With r2SCAN+rVV10, we obtain for CeAgTeS (R-3m) a magnetization M of 0.25 μ_B/atom.

Calculations on Zr2Fe2In (Cmmm) with DFT (r2SCAN) yield a magnetization M of 0.00 μ_B/atom.

Calculations on HfFeGe (Pnma) with DFT (r2SCAN) yield a magnetization M of 0.69 μ_B/atom.

Calculations on NbMnSb (F-43m, cubic) with DFT (r2SCAN) yield a magnetization M of 0.33 μ_B/atom.

Calculations on Sc5In (Amm2, orthorhombic) with DFT (r2SCAN) yield a magnetization M of 0.00 μ_B/atom.

With DFT (r2SCAN), we obtain for ScCoNi2Ga4 (R-3m, rhombohedral) a magnetization M of 0.17 μ_B/atom.

Calculations on Sr2CoRhIn4 (Amm2, orthorhombic) with DFT (r2SCAN) yield a magnetization M of 0.16 μ_B/atom.

With r2SCAN+U, we obtain for LaMnO4 (P21/c, monoclinic) a magnetization M of 0.33 μ_B/atom.